Calculated properties

LiNO3 in R-3c, +0.5% uniaxial strain along [1-100]
functional: DFT-PBEsol
lowest optical phonon frequency at Γ (imaginary shown as negative): 130.2 cm^-1
⟨ε∞⟩: 2.710
orientationally averaged refractive index in the long-wavelength limit: 1.646
measured: unstrained LiNO3 (R-3c): refractive index 1.435 (at 589 nm, along c)

Lu3PdNi2 in P4/mmm
functional: DFT-PBEsol
average DOS within approximately ±0.2 eV of the Fermi level: 0.567 states/eV per atom